[PBEsol at r2SCAN's lattice] monoclinic zirconia [P21/c], niobium-nitrogen pair (Nb_Zr–N_O), q = 0, 4-coordinate O site, point group C1: bond length N-Nb (at the defect) = 1.958 Å